Computed values

Pt3TiTe8 in P-3m1, neutral Ti on the Pt site (Ti_Pt) (site 1 of 2), 36-atom cell by r2SCAN+rVV10 -> density of states within about 0.4 eV of the Fermi level 0.520 states/eV per atom